Simulation summary

compound & symmetry & system & method & density of states within about 0.4 eV of the Fermi energy [states/eV per atom] \\
\hline
tetragonal MgTiZn2 & P4/mmm & point defect In_Zn, site fraction 1/16 & optB88-vdW & 0.593 \\